Calculations on a C atom (bonded to 3 H and C) of intact adsorbed EtSH on wurtzite (B4) ZnO with a bare (10-10) surface (0.75 nm⁻² coverage) with r²SCAN ΔSCF on r²SCAN+rVV10 geometries (remark: its lab check passed, but had no case like this; at best metastable, as a reacted form is lower) yield a core-level C 1s binding energy (from the vacuum level of the adsorbate-free surface, calibrated to one measured line) of 290.73 eV.
With RPBE ΔSCF on r²SCAN+rVV10 geometries, we obtain for a C atom (in C2H6In; bonded to 3 H and In; one of 2 alike) of the adsorbed product of the step InMe3 → InMe2* + Me* on Ru(0001)-(2×2) with 0.25 ML of O in hcp sites (0.99 nm⁻² coverage) (remark: its lab check passed, but had no case like this; the product may have lower forms) a core-level C 1s binding energy (from the Fermi level, calibrated to one measured line) of 284.41 eV.